{"formula": "MgPtPdGe", "sg": "F-43m", "case": "Si substituting for Ge, 1 in 8", "xc": "r2SCAN", "lattice constant a [Å]": 6.240, "mean dopant-site bond length (CN = 8) [Å]": 2.593, "change in average atomic volume [%]": -0.537}
{"formula": "Co2Ca3O6", "sg": "#167", "case": "Mn_Co (site 1 of 2), 1 in 8", "xc": "HSE06", "lattice constant a [Å]": 9.072, "c-axis length [Å]": 10.37, "mean dopant-site bond length (CN = 6) [Å]": 1.932, "change in average atomic volume [%]": 0.492}
{"formula": "Na2H4NiSe2O10", "sg": "P-1", "case": "Cl substituting for O (site 4 of 5), 1 in 20", "xc": "HSE06", "lattice constant a [Å]": 5.540, "b-axis lattice constant [Å]": 6.047, "c-axis length [Å]": 7.726, "mean distance between the dopant and the closest atom [Å]": 2.525, "change in average atomic volume [%]": 6.126}
{"formula": "TaFeB4", "sg": "P6/mmm", "xc": "PBEsol", "lattice constant a [Å]": 3.085, "c-axis length [Å]": 5.790}
{"formula": "LaPd4In2", "sg": "I4/mmm", "xc": "r2SCAN", "lattice constant a [Å]": 6.849, "c-axis length [Å]": 5.750, "mass density [g/cm³]": 9.779, "average distance from each atom to its closest neighbor [Å]": 2.805, "min. internuclear distance [Å]": 2.759}
{"formula": "Y4Mg5Ca", "sg": "#123", "xc": "r2SCAN", "lattice constant a [Å]": 3.835, "c-axis length [Å]": 19.31, "mass density [g/cm³]": 3.024, "average distance from each atom to its closest neighbor [Å]": 3.316, "min. internuclear distance [Å]": 3.298}
{"formula": "Hf3P", "sg": "I-4", "xc": "r2SCAN", "lattice constant a [Å]": 10.72, "c-axis length [Å]": 5.276, "mass density [g/cm³]": 12.40, "average distance from each atom to its closest neighbor [Å]": 2.678, "min. internuclear distance [Å]": 2.661}
{"formula": "LaCo3Ga2", "sg": "P6/mmm", "xc": "r2SCAN", "lattice constant a [Å]": 8.978, "c-axis length [Å]": 4.009, "experiment": "a = 8.892, c = 4.176 Å (HoNi2.6Ga2.4 type)"}